Calculated properties

Within r²SCAN+rVV10, Ni(111) on a CaF<sub>2</sub>(110) substrate is found to have an interfacial distance of 2.28 angstrom.